DFT results

Crystal & Theory & C-H distance in the transition state (breaking bond) [Å] & H-O distance in the transition state (forming bond) [Å] & Magnitude of the transition state's imaginary frequency (rigid slab) [cm-1] & Net Bader charge on the adsorbate in the transition state [e] & Zero-point correction to the forward barrier [eV] \\
\hline
the reaction CH3C(CH2)C(CH3)CHO* + O* → CH3C(CH)C(CH3)CHO* + OH* on Ru(10-15) & rev-vdW-DF2 & 1.50 & 1.25 & 1598 & -1.29 & -0.17 \\